CaO (space group Fm-3m, no. 225), (110) face, 15.2 Å slab, with a stepped cut in a cell of 4.79 × 6.78 Å, for the Ca atom 1.57 Å below the outermost atom by DFT-r2SCAN → Bader effective charge Q 1.51 e, d_min(Ca-O) 2.241 Å